At the r²SCAN+SOC level, tetragonal TaZrInAl (P4mm, no. 99) (remark: doubtful) shows a density of states within about 0.2 eV of the Fermi level of 0.492 states/eV per atom and a mean Fermi velocity of 4.143 10⁵ m/s.

At the TM level, CsHg2InTe4 (I222) shows an electron effective mass of 0.25 electron masses.

According to MACE-MPA-0 (machine-learned potential), tetragonal ScPd₅As (P4/mmm, no. 123) has a lowest optical phonon at the zone centre (negative if imaginary) of 89.22 cm⁻¹.

At the r²SCAN+D3(BJ) level, monoclinic C₂H₃AuClN (P2₁/m, no. 11) shows a volume of 13.7 Å³ per atom.

At the DFT-HSE06 level, tetragonal Pb₂Sc₂O₅ (P4/mmm, no. 123) (lattice parameters set to Ba₂Sc₂O₅ values) shows a calculated smallest direct gap of 1.833 eV and a hole mass (harmonic mean over directions) of 0.787 m_e.

At the MS-B86bl level, NbFe3 (Pm-3m) (on the lattice of VFe3) shows a magnetic moment of 0.66 μB per atom.

According to DFT-r2SCAN, Cd5Be2Se2Te5 (R3m) has a hole mass (harmonic mean over directions) of 0.320 m_e.

At the PET-OMat-S (machine-learned potential) level, orthorhombic Gd₂Ni₈SnGe (Immm, no. 71) shows a formation energy of -0.42 eV per atom.

At the DFT-r2SCAN level, cubic AgW₃ (Fm-3m, no. 225) (remark: without LO-TO splitting) shows a highest zone-center phonon of 169 cm⁻¹.

According to DFT-r2SCAN, hexagonal ZnPbTi₄N₂ (P-6m2, no. 187) ((0001) biaxial strain, ε = -0.8%) has a strain normal to the (0001) plane of 0.727 %.

At the DFT-r2SCAN level, trigonal Sn₅SiGe₆ (P3m1, no. 156) ((0001) biaxial strain, ε = -2%) shows a calculated band gap of 0.00 eV.

According to DFT-r2SCAN, hexagonal MgSe₂ (P6₃/mmc, no. 194) (remark: doubtful: the cell's symmetry or starting geometry may have kept it from a lower structure) has a density of states within about 0.2 eV of the Fermi level of 0.592 states/eV per atom.

According to MACE-MPA-0 (machine-learned potential), LaPd3Ni2 (P6/mmm) has a lowest optical phonon at the zone centre (negative if imaginary) of 36.85 cm⁻¹.

At the HSE06+D3 level, orthorhombic iodine azide (Cmc2₁, no. 36) (at 4 GPa) shows a calculated smallest direct gap of 2.579 eV and a hole mass (harmonic mean over directions) of 3.510 m_e.

According to PET-MAD-S 1.6 (machine-learned potential), rhombohedral Zr₅Cd₂C₃ (R-3m, no. 166) has a lowest optical phonon at the zone centre (negative if imaginary) of 24.04 cm⁻¹.

At the DFT (LDA) level, orthorhombic Ag₅Co₂S₄Br (Imm2, no. 44) shows a density of states within about 0.4 eV of the Fermi level of 0.680 states/eV per atom and a largest spin moment on one atom of 1.116 μB.

At the sX-LDA level, rhombohedral Ni₂ZrSnO₆ (R3, no. 146) (magnetic moments reversed on every other (0001) plane) (remark: doubtful: it includes the strain energy of another functional's geometry) shows an energy relative to the ferromagnetic start of -0.49 meV per Ni atom.

According to DFT-HSE06, WRh2Al (P4/mmm) (+2% biaxial strain in the (100) plane) has a calculated band gap of 0.00 eV.

At the DFT-PBEsol level, trigonal Fe₃Co₂Pd (P-3m1, no. 164) shows a formation energy of 0.07 eV per atom.

At the r²SCAN+rVV10 level, trigonal Ni₂Ga₂Se₅ (P-3m1, no. 164) shows a bulk modulus of 47 GPa.

According to DFT (LDA), rhombohedral Ti₂SSeTe₂ (R3m, no. 160) (lattice parameters set to Mo₂SSeTe₂ values) has a density of states within about 0.2 eV of the Fermi level of 0.794 states/eV per atom.

According to DFT-PBEsol, TaV2Ni6Cd3 (Cmmm) has a bulk modulus of 167 GPa.

At the DFT-HSE06 level, an isolated sheet of Ge₂Bi₂S₅ (remark: doubtful) shows a hole mass (harmonic mean over directions) of 2.595 m_e.

At the DFT-PBEsol level, Ti4Co8Sn3Si (R-3m) (on the lattice of Mn4Co8Sn3Si) (remark: doubtful: the average over energy may be far from the value at the Fermi level itself, and can even change the other way) shows a spin polarisation near the Fermi level of -11.08 %.